First-principles data

At the r2SCAN+U level, orthopyroxene-type CoSiO3 shows a separation of the two highest valence bands in the VBM spin channel of 0.00 eV.
At the hybrid DFT (HSE06) level, Ca3B2N4 (space group Immm) shows a computed bandgap of 2.5 eV.
At the DFT (r2SCAN) level, Y3Pt2Ag (space group #65) shows a reflectivity (450 nm) of 27 %, a reflectivity (550 nm) of 48 %, a reflectivity (633 nm) of 51 % and a reflectivity (650 nm) of 51 %.
According to r2SCAN+rVV10, CuSbAs2 (space group #122) has a DOS-weighted average of E − EF over occupied As 4s states of -11.56 eV, an As 4p orbital occupancy per atom of 3.7 and a DOS-weighted average of E − EF over occupied As 4p states of -3.83 eV.